Computed values

diamond (Fd-3m) with 3.12% of the C atoms replaced by Si (5.5×10²¹ cm⁻³), periodic array of neutral dopants, at the undoped r2SCAN lattice, no spin-orbit coupling by HSE06 on r2SCAN geometries (remark: not checked against measurements) → root-mean-square matrix element for electron scattering by dopants, multiplied by the cell volume, at wavevector transfer 1.25 Å⁻¹ and 0.34 eV from the band edge 20 eV Å³
rutile GeO2 (P42/mnm) with Mo on 6.25% of the Ge sites (2.2×10²¹ cm⁻³), periodic array of neutral dopants, at the undoped r2SCAN lattice, no spin-orbit coupling by TASK on r2SCAN geometries (remark: not checked against measurements) → root-mean-square matrix element for electron scattering by dopants, multiplied by the cell volume, at wavevector transfer 0.90 Å⁻¹ and 1.89 eV from the band edge 41 eV Å³